First-principles data

r2SCAN+U, scaled to measurement run on TiZnO3 [Imma] finished: r²SCAN+U emission energy E_em of Mn²⁺ = 2.38 eV
r2SCAN+U, scaled to measurement run on MgBe2S3 [Cc] finished: r²SCAN+U emission energy E_em of Mn²⁺ = 2.12 eV
r2SCAN+U, scaled to measurement run on MgCaSrSi2O7 [Cmm2] finished: r²SCAN+U emission energy E_em of Mn²⁺ = 2.34 eV
r2SCAN+U, scaled to measurement run on GaMg2Lu3Ge2O12 [I41/acd] finished: r²SCAN+U emission energy E_em of Mn²⁺ = 1.69 eV